DFT results

4H-silicon carbide (space group P63mc), C-site Te, 4H, C(k) site, neutral charge state, defect concentration 1×10²⁰ cm⁻³, 300 K, RTA / PBEsol (partly with r2SCAN force constants) + T-matrix and Boltzmann transport (remark: the same calculation in r2SCAN missed its lab check; from a small supercell, whose images affect the defect strongly) / phonon frequency (below which 50% of the heat is carried) 4.3 THz / phonon mean free path (below which 50% of the heat is carried) 210 nm
carbon (space group Fd-3m), W interstitial, charge state 0, defect concentration 1×10²⁰ cm⁻³, T = 300 K, within the RTA / HSE06 (partly with r2SCAN force constants) + T-matrix and Boltzmann transport (remark: the same calculation in r2SCAN missed its lab check; from a small supercell, whose images affect the defect strongly) / phonon frequency (below which 50% of the heat is carried) 12 THz / phonon mean free path (below which 50% of the heat is carried) 120 nm
magnesia, Mg-site Sb, +3 charge state, 1 × 10²⁰ defects per cm³, at 300 K within the relaxation time approximation, excluding scattering by free carriers / PBEsol (partly with r2SCAN force constants) + T-matrix and Boltzmann transport (remark: the same calculation in r2SCAN missed its lab check on dopants that give free carriers; the defect's scattering is probably a little low) / phonon frequency (below which 50% of the heat is carried) 6.0 THz / phonon mean free path (below which 50% of the heat is carried) 23 nm
zinc-blende Ge0.5Si0.5, Ge-site Zn, ordered model, q = -2, n_def = 1×10²⁰ cm⁻³, T = 300 K, BTE-RTA without phonon-carrier scattering / PBEsol (partly with r2SCAN force constants) + T-matrix and Boltzmann transport (remark: the same calculation in r2SCAN missed its lab check on dopants that give free carriers; the real, disordered material conducts heat much less well) / phonon frequency (below which 50% of the heat is carried) 1.6 THz / phonon mean free path (below which 50% of the heat is carried) 910 nm
α-aluminum oxide, Al-site Mg, -1 charge state, 1 × 10²⁰ defects per cm³, at 300 K within the relaxation time approximation, excluding scattering by free carriers / r2SCAN + T-matrix and Boltzmann transport (remark: this method missed its lab check on dopants that give free carriers; the defect's scattering is probably a little low) / phonon frequency (below which 50% of the heat is carried) 4.8 THz / phonon mean free path (below which 50% of the heat is carried) 54 nm
indium gallium zinc oxide (space group R3m), F interstitial, ordered model, q = -1, n_def = 1×10²⁰ cm⁻³, T = 300 K, BTE-RTA without phonon-carrier scattering / PBEsol (partly with r2SCAN force constants) + T-matrix and Boltzmann transport (remark: the same calculation in r2SCAN missed its lab check on dopants that give free carriers; the defect's scattering is probably a little low; the real, disordered material conducts heat much less well) / phonon frequency (below which 50% of the heat is carried) 1.4 THz / phonon mean free path (below which 50% of the heat is carried) 230 nm
germanium, substitutional B, -1 charge state, 1 × 10²⁰ defects per cm³, at 300 K within the relaxation time approximation, excluding scattering by free carriers / HSE06 (partly with r2SCAN force constants) + T-matrix and Boltzmann transport (remark: the same calculation in r2SCAN missed its lab check on dopants that give free carriers; from a small supercell, whose images affect the defect strongly) / phonon frequency (below which 50% of the heat is carried) 1.3 THz / phonon mean free path (below which 50% of the heat is carried) 740 nm